Computed values

MgPbSSe [#160]
functional: SevenNet-0 (machine-learned potential)
formation energy from the elements: -0.90 eV/atom

Mn$_{2}$PSbS$_{6}$, two-dimensional structure, keeping the Mn$_{2}$PAsS$_{6}$ lattice
functional: DFT (PBE)
mean distance to the closest neighbouring atom: 2.221 Å
distance between the outermost atomic planes: 3.416 Å
mean distance d$_{avg}$ of the 4 nearest atoms from the Sb site: 2.608 Å